Simulation summary

hexagonal HgCaOS (space group P6₃mc, no. 186), +1.6% biaxial strain in the (0001) plane by DFT-PBEsol -> atomic volume 20 Å3/atom
tetragonal TiHf₂O₆ (space group I4/mmm, no. 139), at 8 GPa by DFT-PBEsol -> atomic volume 10 Å3/atom
orthorhombic FeSb (space group Cmcm, no. 63), +1% biaxial strain in the (001) plane by DFT-PBEsol -> atomic volume 17 Å3/atom
B20 CoSi, at 8 GPa by RPBE -> atomic volume 11 Å3/atom